| Formula | System | Functional | Remark | E_th (thermochemical, 0 K) [eV] |
|---|---|---|---|---|
| formation of the SiCl(OH)2⁺/Cl⁻ ion pair in electron collisions with free SiCl2(OH)2 molecules | - | ωB97M-V//ωB97X-D3(BJ) | not checked against measurements | 8.44 |
| gas-phase ion-pair formation e⁻ + SbHMe → SbH⁻ + CH3⁺ + e⁻ | - | ωB97M-V//ωB97X-D3(BJ) | not checked against measurements | 10.71 |
| the gas-phase dissociative ionization e⁻ + GaH(NMe2) → Ga(NMe2)⁺ + H + 2 e⁻ | - | PBE0-D3(BJ)//ωB97X-D3(BJ) | not checked against measurements | 8.59 |
| the gas-phase dissociative electron attachment e⁻ + Ti(O)H → TiH + O⁻ | - | B2GP-PLYP-D3(BJ)//ωB97X-D3(BJ) | not checked against measurements | 5.80 |
| the gas-phase dissociative ionization e⁻ + SiH(OH)3 → Si(OH)3 + H⁺ + 2 e⁻ | - | PBE0-D3(BJ)//ωB97X-D3(BJ) | not checked against measurements | 17.54 |
| the gas-phase dissociative ionization e⁻ + CuCp(NMe3) → CuCp⁺ + NMe3 + 2 e⁻ | - | r2SCAN-D4//ωB97X-D3(BJ) | not checked against measurements | 9.13 |
| gas-phase electron–MgBr2 collision process yielding the MgBr⁺ fragment ion, a neutral Br atom and 2 free electrons | - | PBE0-D3(BJ)//ωB97X-D3(BJ) | not checked against measurements | 11.71 |
| gas-phase dissociative electron attachment e⁻ + PO(OMe)2 → P(OMe)2 + O⁻ | - | CCSD(T)//ωB97X-D3(BJ) | not checked against measurements | 3.98 |
| the gas-phase ion-pair formation e⁻ + MoCp2(OMe) → MoCp2⁺ + OCH3⁻ + e⁻ | - | B2GP-PLYP-D3(BJ)//ωB97X-D3(BJ) | not checked against measurements | 7.23 |
| the gas-phase dissociative electron attachment e⁻ + SbFBr → SbBr + F⁻ | - | ωB97M-V//ωB97X-D3(BJ) | not checked against measurements | 0.97 |
| the gas-phase dissociative ionization e⁻ + MnMe(CO)3 → Mn(CO)3⁺ + CH3 + 2 e⁻ | - | r2SCAN-D4//ωB97X-D3(BJ) | not checked against measurements; a ground state's spin is unsure | 9.44 |
| fragmentation of an isolated PO(OH)2 molecule into PO(OH)⁻ and OH upon electron attachment | - | r2SCAN-D4//ωB97X-D3(BJ) | not checked against measurements | 2.13 |
| reaction POCl(g) + e⁻ → PCl(g) + O⁻(g) | - | r2SCAN-D4//ωB97X-D3(BJ) | not checked against measurements | 4.93 |
| formation of the TeO(OH)2⁺/O⁻ ion pair in electron collisions with free TeO2(OH)2 molecules | - | CCSD(T)//ωB97X-D3(BJ) | not checked against measurements | 11.02 |
| gas-phase dissociative ionization e⁻ + SnCl2(NCMe) → SnCl2 + MeCN⁺ + 2 e⁻ | NCMe: acetonitrile | B2GP-PLYP-D3(BJ)//ωB97X-D3(BJ) | not checked against measurements | 12.69 |
| gas-phase dissociative electron attachment e⁻ + InH2Me → InH2 + CH3⁻ | - | ωB97M-V//ωB97X-D3(BJ) | not checked against measurements | 2.70 |